Simulation summary

Cu2RhTi2Al (space group I4/mmm, #139) was studied in DFT-PBEsol (remark: doubtful: the cell and its end members may not have kept one structure), where its formation energy referenced to the P4/mmm phases of Cu2RhAl3 and Cu2RhTi3 equals -78.42 meV atom⁻¹.